ScHfTi2Sb2 (space group I4mm), (100) surface, 7.9 Å film | r²SCAN+SOC | density of states within about 0.2 eV of the Fermi level 1.230 states/eV per atom
TaCo2Ni, (0001) film, about 12 Å thick (on the ordered crystal's own axes), with Ru for the outermost Co | DFT (r2SCAN) | density of states within about 0.2 eV of the Fermi level 1.025 states/eV per atom
Cu1 Rb1 Te3 (space group C2/c) | hybrid DFT (HSE06) (remark: doubtful) | density of states within about 0.2 eV of the Fermi level 0.201 states/eV per atom
MnIr3 (space group Pm-3m), (111) surface, 4.4 Å film | DFT (r2SCAN) | density of states within about 0.2 eV of the Fermi level 0.766 states/eV per atom | spin polarisation near the Fermi level 36.15 % | largest spin moment on one atom 4.113 μB
Ga2 Ta3 Zr1 (space group Fmm2) | DFT (PBEsol) | density of states within about 0.2 eV of the Fermi level 0.492 states/eV per atom | shear modulus (Hill average) 113.3 GPa | Young's modulus (Hill average) 280.8 GPa | Poisson's ratio (Hill average) 0.239 | longitudinal speed of sound in a polycrystal 5.147 km/s | transverse speed of sound in a polycrystal 3.013 km/s
Ru4Ir4Co (space group I4/mmm), (110) surface, 11.3 Å film | vdW-DF2 | density of states within about 0.2 eV of the Fermi level 1.251 states/eV per atom
Hf4 N1 O1 (space group P2_1/c), (001) surface, 14.0 Å thick layer | HISS | density of states within about 0.2 eV of the Fermi level 0.473 states/eV per atom
BaPdAgZn, (11-20) film, about 9 Å thick, with Cu for the outermost Ag | DFT (r2SCAN) | density of states within about 0.2 eV of the Fermi level 0.338 states/eV per atom